{"compound": "isolated Ag atom on substrate-free single-layer h-BN with a 21.8° misorientation tilt boundary of pentagons and heptagons having homonuclear N-N bonds", "method": "RPBE on r2SCAN+rVV10 geometries", "remark": "the same calculation in r2SCAN+rVV10 missed its lab check", "depth of the deepest binding site below the free-atom energy (positive if bound) [eV]": -0.21, "transition-state energy relative to the isolated atom, for passage through the sheet [eV]": 5.07, "energy at the most stable site relative to an adatom on the pristine sheet [eV]": -0.02, "energy difference between the penetration transition state and an adatom on the pristine sheet, positive if the transition state is higher [eV]": 4.84}
{"compound": "single Cs adatom on a free-standing pristine 1T-ZrS₂ monolayer", "method": "RPBE on r2SCAN+rVV10 geometries", "remark": "the same calculation in r2SCAN+rVV10 missed its lab check", "depth of the deepest binding site below the free-atom energy (positive if bound) [eV]": 2.67}
{"compound": "cubic Mo (molybdenum)", "space_group": "#229", "system": "interstitial C-C pair, 108-site supercell, 2.86 Å apart, sharing 2 host neighbours, each C beside 6 Mo", "method": "r²SCAN", "remark": "not checked against measurements; the interaction reaches far, so further shells and periodic images may matter", "E_b (positive if bound) [eV]": 0.365}
{"compound": "single Al atom on freestanding monolayer 1H-WS₂ with a V_W defect", "method": "rev-vdW-DF2 on r2SCAN+rVV10 geometries", "remark": "the same calculation in r2SCAN+rVV10 missed its lab check", "depth of the deepest binding site below the free-atom energy (positive if bound) [eV]": 6.77, "energy at the most stable site relative to an adatom on the pristine sheet [eV]": -5.73}
{"compound": "Mn/1T-SnS₂ monolayer with one upper-face S monovacancy (one Mn atom, no substrate)", "method": "HSE06+rVV10 on r2SCAN+rVV10 geometries", "remark": "the same calculation in r2SCAN+rVV10 missed its lab check; a lower state that displaces an atom of the sheet isn't counted", "depth of the deepest binding site below the free-atom energy (positive if bound) [eV]": 3.90, "energy at the most stable site relative to an adatom on the pristine sheet [eV]": -1.07}
{"compound": "single Sr atom on free-standing graphene with a C monovacancy whose 3 edge atoms are substituted by N", "method": "HSE06+rVV10 on r2SCAN+rVV10 geometries", "remark": "the same calculation in r2SCAN+rVV10 missed its lab check", "depth of the deepest binding site below the free-atom energy (positive if bound) [eV]": 4.69, "transition-state energy relative to the isolated atom, for passage through the sheet [eV]": 2.35, "energy at the most stable site relative to an adatom on the pristine sheet [eV]": -3.68, "energy difference between the penetration transition state and an adatom on the pristine sheet, positive if the transition state is higher [eV]": 3.36}
{"compound": "one Mn atom on a freestanding ML h-BN membrane with a tetra-vacancy (N site and its three nearest-neighbour sites empty)", "method": "r2SCAN+rVV10", "remark": "this method missed its lab check", "depth of the deepest binding site below the free-atom energy (positive if bound) [eV]": 8.15, "energy at the most stable site relative to bulk Mn [eV]": -4.70, "energy at the most stable site relative to an adatom on the pristine sheet [eV]": -7.99}
{"compound": "one Pt atom on free-standing monolayer h-BN with a four-atom hole (one B and its three neighbours)", "method": "HSE06+rVV10 on r2SCAN+rVV10 geometries", "remark": "the same calculation in r2SCAN+rVV10 missed its lab check", "depth of the deepest binding site below the free-atom energy (positive if bound) [eV]": 6.05, "energy at the most stable site relative to an adatom on the pristine sheet [eV]": -4.49}
{"compound": "cubic Cu (copper)", "space_group": "#225", "system": "Zr_Cu + H_i defect complex, 108-site supercell", "method": "r²SCAN", "remark": "not checked against measurements", "binding energy of the lowest-energy configuration found (positive = attractive) [eV]": 0.053}
{"compound": "Ti single atom + V_S(top) + V_S(bottom), nearest pair, in free-standing 1T-ZrS₂ monolayer", "method": "r2SCAN+rVV10", "remark": "this method missed its lab check; includes a lasting relaxation of the sheet; the empty opening is metastable", "depth of the deepest binding site below the free-atom energy (positive if bound) [eV]": 4.78, "transition-state energy relative to the isolated atom, for passage through the sheet [eV]": -3.08, "energy at the most stable site relative to bulk Ti [eV]": 0.09, "saddle-point energy for Ti permeation through the sheet, relative to bulk Ti [eV]": 1.80, "energy at the most stable site relative to an adatom on the pristine sheet [eV]": -0.19, "energy difference between the penetration transition state and an adatom on the pristine sheet, positive if the transition state is higher [eV]": 1.51}
{"compound": "single K atom on freestanding 1H-TaS₂ monolayer with an S divacancy formed by removing the top and bottom S atoms of one column", "method": "r2SCAN+rVV10 on rev-vdW-DF2 geometries", "remark": "this method missed its lab check; noisy, as this method makes the sheet falsely magnetic; a lower state that displaces an atom of the sheet isn't counted", "depth of the deepest binding site below the free-atom energy (positive if bound) [eV]": 3.37, "energy at the most stable site relative to an adatom on the pristine sheet [eV]": 0.14}
{"compound": "one Sb atom on free-standing pristine monolayer GaS", "method": "r2SCAN+rVV10", "remark": "this method missed its lab check", "depth of the deepest binding site below the free-atom energy (positive if bound) [eV]": 0.18, "transition-state energy relative to the isolated atom, for passage through the sheet [eV]": 2.60, "energy at the most stable site relative to bulk Sb [eV]": 2.61, "saddle-point energy for Sb permeation through the sheet, relative to bulk Sb [eV]": 5.39}
{"compound": "single Ta atom on freestanding monolayer 1H-WSe₂ with a V_W defect", "method": "r2SCAN+rVV10", "remark": "this method missed its lab check", "depth of the deepest binding site below the free-atom energy (positive if bound) [eV]": 14.54, "energy at the most stable site relative to bulk Ta [eV]": -6.23, "energy at the most stable site relative to an adatom on the pristine sheet [eV]": -12.55}
{"compound": "single Na adatom on free-standing graphene containing a reconstructed V2(555-777) divacancy", "method": "r2SCAN+rVV10", "remark": "this method missed its lab check", "depth of the deepest binding site below the free-atom energy (positive if bound) [eV]": 2.21, "transition-state energy relative to the isolated atom, for passage through the sheet [eV]": 6.81, "energy at the most stable site relative to bulk Na [eV]": -1.08, "saddle-point energy for Na permeation through the sheet, relative to bulk Na [eV]": 7.94, "energy at the most stable site relative to an adatom on the pristine sheet [eV]": -1.29, "energy difference between the penetration transition state and an adatom on the pristine sheet, positive if the transition state is higher [eV]": 7.74}
{"compound": "one In atom on free-standing graphene with a four-atom vacancy (one C plus its three nearest neighbours removed) whose 6 rim atoms each carry one H", "method": "HSE06+rVV10 on r2SCAN+rVV10 geometries", "remark": "the same calculation in r2SCAN+rVV10 missed its lab check", "depth of the deepest binding site below the free-atom energy (positive if bound) [eV]": 1.73, "transition-state energy relative to the isolated atom, for passage through the sheet [eV]": 0.75, "energy at the most stable site relative to an adatom on the pristine sheet [eV]": -0.79, "energy difference between the penetration transition state and an adatom on the pristine sheet, positive if the transition state is higher [eV]": 1.69}
{"compound": "single Cs atom on freestanding 1H-WS₂ monolayer with an S divacancy formed by removing the top and bottom S atoms of one column", "method": "RPBE on r2SCAN+rVV10 geometries", "remark": "the same calculation in r2SCAN+rVV10 missed its lab check", "depth of the deepest binding site below the free-atom energy (positive if bound) [eV]": 2.06, "transition-state energy relative to the isolated atom, for passage through the sheet [eV]": 9.15, "energy at the most stable site relative to an adatom on the pristine sheet [eV]": -1.17, "energy difference between the penetration transition state and an adatom on the pristine sheet, positive if the transition state is higher [eV]": 10.04}
{"compound": "single Na atom on freestanding monolayer 1H-MoS₂ with a V_Mo defect", "method": "RPBE on r2SCAN+rVV10 geometries", "remark": "the same calculation in r2SCAN+rVV10 missed its lab check", "depth of the deepest binding site below the free-atom energy (positive if bound) [eV]": 2.57, "transition-state energy relative to the isolated atom, for passage through the sheet [eV]": -1.50, "energy at the most stable site relative to an adatom on the pristine sheet [eV]": -1.70, "energy difference between the penetration transition state and an adatom on the pristine sheet, positive if the transition state is higher [eV]": -0.63}
{"compound": "one Ir atom on free-standing monolayer h-BN with a six-atom hole (one ring) whose 6 rim atoms each carry one H", "method": "rev-vdW-DF2 on r2SCAN+rVV10 geometries", "remark": "the same calculation in r2SCAN+rVV10 missed its lab check; a lower state that displaces an atom of the sheet isn't counted", "depth of the deepest binding site below the free-atom energy (positive if bound) [eV]": 1.31, "energy at the most stable site relative to an adatom on the pristine sheet [eV]": -0.32}
{"compound": "lone Ga atom on a free-standing graphene membrane with a 21.8° tilt grain boundary consisting of pentagons and heptagons", "method": "HSE06+rVV10 on r2SCAN+rVV10 geometries", "remark": "the same calculation in r2SCAN+rVV10 missed its lab check", "depth of the deepest binding site below the free-atom energy (positive if bound) [eV]": 1.74, "transition-state energy relative to the isolated atom, for passage through the sheet [eV]": 5.83, "energy at the most stable site relative to an adatom on the pristine sheet [eV]": -0.75, "energy difference between the penetration transition state and an adatom on the pristine sheet, positive if the transition state is higher [eV]": 6.83}
{"compound": "single Cr adatom on free-standing graphene containing a reconstructed V2(555-777) divacancy", "method": "rev-vdW-DF2 on r2SCAN+rVV10 geometries", "remark": "the same calculation in r2SCAN+rVV10 missed its lab check", "depth of the deepest binding site below the free-atom energy (positive if bound) [eV]": 1.65, "transition-state energy relative to the isolated atom, for passage through the sheet [eV]": 1.17, "energy at the most stable site relative to an adatom on the pristine sheet [eV]": -1.24, "energy difference between the penetration transition state and an adatom on the pristine sheet, positive if the transition state is higher [eV]": 1.58}
{"compound": "one W atom on free-standing monolayer 1H-MoS2 with a vacancy of one Mo and all its six S neighbours", "method": "HSE06+rVV10 on r2SCAN+rVV10 geometries", "remark": "the same calculation in r2SCAN+rVV10 missed its lab check; includes a lasting relaxation of the sheet; the empty opening is metastable; a lower state that displaces an atom of the sheet isn't counted", "depth of the deepest binding site below the free-atom energy (positive if bound) [eV]": 8.33, "energy at the most stable site relative to an adatom on the pristine sheet [eV]": -6.49}
{"compound": "one Ta atom on free-standing monolayer 1H-MoS2 with Re in place of one Mo", "method": "rev-vdW-DF2 on r2SCAN+rVV10 geometries", "remark": "the same calculation in r2SCAN+rVV10 missed its lab check; a lower state that displaces an atom of the sheet isn't counted", "depth of the deepest binding site below the free-atom energy (positive if bound) [eV]": 6.00, "energy at the most stable site relative to an adatom on the pristine sheet [eV]": -2.83}
{"compound": "one Cu atom on free-standing monolayer 1H-MoS2 with O in place of one S of the upper face", "method": "RPBE on r2SCAN+rVV10 geometries", "remark": "the same calculation in r2SCAN+rVV10 missed its lab check", "depth of the deepest binding site below the free-atom energy (positive if bound) [eV]": 0.77, "transition-state energy relative to the isolated atom, for passage through the sheet [eV]": 3.95, "energy at the most stable site relative to an adatom on the pristine sheet [eV]": 0.01, "energy difference between the penetration transition state and an adatom on the pristine sheet, positive if the transition state is higher [eV]": 4.72}
{"compound": "one Pb atom on free-standing monolayer 1H-WSe2 with one Se vacancy in the upper face", "method": "rev-vdW-DF2 on r2SCAN+rVV10 geometries", "remark": "the same calculation in r2SCAN+rVV10 missed its lab check", "depth of the deepest binding site below the free-atom energy (positive if bound) [eV]": 2.91, "transition-state energy relative to the isolated atom, for passage through the sheet [eV]": 4.07, "energy at the most stable site relative to an adatom on the pristine sheet [eV]": -1.97, "energy difference between the penetration transition state and an adatom on the pristine sheet, positive if the transition state is higher [eV]": 5.01}